Simulation summary

Q: What does hybrid DFT (HSE06) give for In3AlP2As2 (Amm2) (+1.5% uniaxial strain along [001])?
A: The lowest optical phonon at the zone centre (negative if imaginary) is 48.74 cm⁻¹.

Q: What does DFT (PBEsol) give for AlAgSe$_2$ (P$\bar{4}$m2)?
A: The lowest optical phonon at the zone centre (negative if imaginary) is 45.94 cm⁻¹ and the lattice thermal conductivity along the c axis at 300 K is 1.169 W/(m K).

Task: estimate the DFT (LDA) result for rhombohedral Al$_4$C$_3$.
Answer: lowest optical phonon at the zone centre (negative if imaginary) 173.6 cm⁻¹

Task: estimate the DFT (PBEsol) result for TaPd (Pmma).
Answer: lowest optical phonon at the zone centre (negative if imaginary) 42.70 cm⁻¹